gas-phase ligand-exchange reaction SiHCl3 + SiF4 → SiCl3F + SiHF3 | transition-state theory with Eckart tunneling on ωB97M-V//ωB97X-D3(BJ) (remark: not checked against measurements) | log10 of the fraction of collisions leading to reaction at 100 °C (high-pressure limit): -31.1 | log10 of the fraction of collisions leading to reaction at 200 °C (high-pressure limit): -25.6 | log10 of the fraction of collisions leading to reaction at 300 °C (high-pressure limit): -22.0 | log10 of the fraction of collisions leading to reaction at 400 °C (high-pressure limit): -19.4
surface reaction NH3* → NH2* + H* over Ru(0001) at a Me-amd coverage of 1.9 per nm², 1.59 nm² cell, Me-amd: N,N'-dimethylacetamidinate | r²SCAN+rVV10//rev-vdW-DF2 (remark: the same calculation in rev-vdW-DF2 missed its lab check on clean surfaces' barriers; the clean surface's cell may differ in width) | transition-state energy relative to that on the clean surface, both referenced to the gas phase: 0.33 eV
aluminum nitride, interstitial hydrogen next to gallium incorporated on the aluminum sublattice, charge 0, spin 1/2, about Cs symmetry, nucleus: Ga with 4 N at 1.94 to 1.95 Å, part of the defect, 2.46 Å from the atom with the most spin | HSE06 (remark: this charge is never the stable one; the isotropic part lacks core polarization) | principal value of A(⁶⁹Ga) closest to zero: 16.4 MHz | intermediate-magnitude principal value of the ⁶⁹Ga hyperfine tensor: 17.6 MHz | gallium-69 hyperfine parameter along the principal axis of strongest coupling: 21.1 MHz
amorphous In-Ga-Zn oxide (In:Ga:Zn = 2:3:1), Ga atom (bonded to 5 O at 1.82 to 2.23 Å), defect-free, quenched sample 6 | HSE06 on r²SCAN geometries (remark: such values missed their lab check; a learned potential made the glass) | ⁷¹Ga quadrupole coupling constant (C_Q): 17.4 MHz
amorphous mixed oxide of indium, gallium and zinc in the atomic proportions 1:4:1, Ga atom (bonded to 5 O; 3.84 Å from the defect) at an O vacancy (charge +2; the missing O was bonded to 1 In, 2 Ga and 1 Zn; nearest metals In at 2.4 Å, Ga at 2.5 Å, Zn at 2.7 Å, Ga at 2.8 Å and Zn at 3.2 Å) | LAK on r²SCAN geometries (remark: such values missed their lab check; a learned potential made the glass; includes a lasting rearrangement of the glass) | ⁷¹Ga quadrupole coupling constant (C_Q): -20.4 MHz
amorphous mixed oxide of indium, gallium and zinc in the atomic proportions 4:1:1, O atom (bonded to 3 In and 1 Zn; 3.55 Å from the defect) at an O vacancy (charge +2; the missing O was bonded to 3 In and 1 Ga; nearest metals Ga at 2.3 Å, In at 2.6 Å, In at 2.6 Å, In at 2.6 Å and Zn at 2.7 Å) | r²SCAN (remark: not checked against measurements; a learned potential made the glass; without the cell's charged background, about 0.2 eV higher per unit of positive charge; with the core hole its sign may differ) | initial-state oxygen 1s core-electron binding energy minus its mean value in the film without defects: 1.00 eV | initial-state oxygen 1s core-electron binding energy minus that of the same atom without the defect: 0.33 eV
amorphous ternary oxide containing indium and gallium in a mole ratio of 1 to 2, H atom (neighbours Ga at 1.55 Å (which has 3 O); nearest O at 2.48 and 2.69 Å) at an O vacancy holding two H (charge 0; as two H on metals; the missing O was bonded to 3 Ga; nearest metals Ga at 1.9 Å, Ga at 2.3 Å, Ga at 2.7 Å, Ga at 3.0 Å and Ga at 3.3 Å) | r²SCAN (remark: such values missed their lab check, which had only other elements; a learned potential made the glass; includes a lasting rearrangement of the glass) | ²H C_Q: 0.079 MHz | EFG asymmetry parameter η: 0.05
the gas-phase dissociative electron attachment e⁻ + Ti(NMe2)3(SMe) → Ti(NMe2)3⁻ + SMe | ωB97M-V//ωB97X-D3(BJ) (remark: not checked against measurements; a ground state's spin is unsure) | thermochemical threshold at 0 K: 3.20 eV
TiO2(001) (anatase, hydroxylated, terminal OH at 4.7 nm⁻²), C atom (bonded to 3 H and C; C-C 1.49 Å) of intact adsorbed acetylacetone (enol), coverage 0.78 per nm² | r²SCAN ΔSCF on r²SCAN+rVV10 geometries (remark: not checked against measurements; the real surface's full reconstruction is left out) | C 1s XPS chemical shift vs. C bonded to 3 H and one C (1.50 Å bond to its heavy neighbor) in gaseous acetylacetone: -0.43 eV | initial-state part of the C 1s shift (relative to C bonded to 3 H and C in gaseous Hacac, 1.50 Å from its heavy neighbour): 0.77 eV | final-state (screening) part of the C 1s shift (relative to C bonded to 3 H and C in gaseous Hacac, 1.50 Å from its heavy neighbour): -1.20 eV
Si(OH)3–OSi(OH)2F + H2O (aqueous Si–O cleavage assisted by H3PO4, SiO2 cluster model), 3 further explicit waters, etchant at 1 mol/L, an alternative to the lowest path found, associative path | PBE0-D3(BJ)/SMD//B3LYP-D4 (remark: this method missed its lab check) | Gibbs free energy barrier at 25 °C (largest rise from the reactants or any preceding minimum): 72.9 kJ mol⁻¹
intermediate that forms as the H2PO4⁻ ion splits the Ti–O bond of an aqueous Ti(OH)3-OTi(OH)3 cluster used to model TiO2, 3 further explicit waters, etchant at 1 mol/L, a path on which the metal first binds the new group; at this point: with the bond whole and a new group other than water on the metal | B3LYP-D4/C-PCM | Ti–O distance to the leaving group: 1.852 Å
amorphous ternary oxide containing gallium and zinc in a mole ratio of 2 to 1, Ga atom (bonded to 4 O at 1.80 to 1.93 Å), defect-free, quenched sample 7 | HSE06 on r²SCAN geometries (remark: such values missed their lab check; a learned potential made the glass) | ⁷¹Ga quadrupole coupling constant (C_Q): -18.3 MHz
gaseous SiH2(PMe3), name: dihydrido(trimethylphosphine)silicon | binary-encounter-Bethe (BEB) theory on G0W0 levels//ωB97X-D3(BJ) (remark: not checked against measurements) | 50 eV total electron ionisation (EI) cross-section: 18.3 Å² | 70 eV total electron ionisation (EI) cross-section: 18.5 Å² | 100 eV total electron ionisation (EI) cross-section: 17.3 Å² | 200 eV total electron ionisation (EI) cross-section: 13.0 Å² | 500 eV total electron ionisation (EI) cross-section: 7.30 Å² | 1000 eV total electron ionisation (EI) cross-section: 4.35 Å²
MeOH adsorbed on bare amorphous HfO2, coverage 0.84 per nm², intact | r²SCAN+rVV10 (remark: one small patch, and a learned potential made the glass; at best metastable, as a reacted form is lower in r2SCAN+rVV10) | shortest O-Hf bond length between adsorbate and surface: 2.20 Å | shortest O-H···O hydrogen bond length, from the adsorbate's H to the acceptor: 1.71 Å | maximum change in O–H bond length upon adsorption: 0.050 Å | maximum change in C–O bond length upon adsorption: 0.019 Å | maximum change in C–H bond length upon adsorption: -0.010 Å
one nitrogen atom adsorbed on a 1T-phase HfS2 monolayer | rev-vdW-DF2 (remark: the same calculation in r2SCAN+rVV10 missed its lab check on barriers; the adatom is metastable, as it's lower once it enters or rearranges the surface; it may sink or react before it hops) | lowest hopping diffusion barrier: 1.274 eV
diffusion of the pair of substitutional Cl and a vacancy on Ni sites along the coincidence interface of NiAl(110) with Si-terminated 3C-SiC(111), matched at 10:14 surface cells, rotated by 10.9°, SiC strained by 1.4% and -0.6% | r²SCAN (remark: this method missed its lab check; an idealized interface; a path might leave an antisite behind) | diffusion barrier along [001]: 3.60 eV | diffusion barrier along [1-10]: 3.34 eV | lowest-direction migration energy relative to bulk: 0.31 eV | migration barrier in the easiest direction minus the bulk's, plus the segregation energy: -2.47 eV
H_i in a-Ga-Zn-O (Ga:Zn = 1:1), 162-atom sample no. 4, Fermi level at the conduction band minimum, against ½H2 | HSE06 (relaxed in HSE06) (remark: a learned potential made the glass; not checked against measurements; includes a lasting rearrangement of the glass) | ΔEf of OH adjacent to two trapped electrons at its lowest-energy site (q = -1): 0.11 eV
amorphous mixed oxide of indium, gallium and zinc in the atomic proportions 5:1:3, O atom (bonded to 1 In, 2 Ga and 1 Zn; 3.33 Å from the defect) at interstitial H (charge -1; as H on metal; nearest metals Zn at 1.7 Å, Zn at 1.9 Å, In at 2.3 Å, Ga at 2.4 Å and Zn at 3.1 Å) | r²SCAN (remark: such values missed their lab check; a learned potential made the glass; usually not the lowest form at this charge) | oxygen-17 quadrupolar coupling C_Q: -3.30 MHz | EFG asymmetry parameter η: 0.65
Ge(111), with one H on each top Ge atom, etch step (*Ge)SiH2(OH) + H2O(g) → *GeH + SiH2(OH)2(g) (H2O breaking the last Si-Ge back bond), 1.25 nm² cell | r²SCAN+rVV10 | new Ge-H bond length in the product: 1.54 Å
magnesium zinc selenide (MgZn3Se4) [P-43m, no. 215], rhodium incorporated on the zinc sublattice, an ordered alloy | r²SCAN (remark: the spin is unsure) | on-site magnetic moment of Rh in the 0 charge state, integrated over the PAW sphere: 1.91 μB | on-site magnetic moment of Rh in the -1 charge state, integrated over the PAW sphere: 1.46 μB
the gas-phase ligand exchange Mo(CH2CHCH2)Cp(CO)2 + AlI3 → MoCpI(CO)2 + Al(CH2CHCH2)I2 | PW6B95-D3(BJ)//ωB97X-D3(BJ) (remark: not checked against measurements) | relative enthalpy ΔH of the singlet TS in step 1 of 2 at 298 K (separated reactants as zero): 32.3 kJ mol⁻¹
cubic yttrium oxide [Ia-3, no. 206], oxygen vacancy next to nitrogen incorporated on the oxygen sublattice, charge +2, spin 1/2, about C1 symmetry, nucleus: N with 4 Y at 2.21 to 2.89 Å, part of the defect and with the most spin | r²SCAN on HSE06 geometries (remark: in a test radical the isotropic part was over 25% off the all-electron value) | isotropic part of the nitrogen-14 hyperfine tensor: 39.0 MHz | axial part b of the ¹⁴N hyperfine interaction (A∥ = a_iso + 2b): 36.2 MHz
the reaction Al(C2H5)2(hfac)* → Al(C2H5)2* + hfac* on Al/Cu-terminated θ-CuAl2(101), hfac: hexafluoroacetylacetonate | optB88-vdW//rev-vdW-DF2 (remark: this method puts whole depositions too far uphill; the surface itself rearranges) | reaction energy with each species adsorbed separately: 0.68 eV
β-Si3N4 [P63/m], Ge on Si's site next to Hf on Si's site, net spin 1 μB at charge -1 and 0 μB at charge -2, in a metastable form at charge -2 | r²SCAN + one-dimensional multiphonon theory with HSE06 coupling (remark: one charge is never the lowest (negative U); such values missed their lab check badly, and real capture can be far faster) | direct MPE electron capture cross section at 300 K (initial charge -1): 1.9e-18 cm²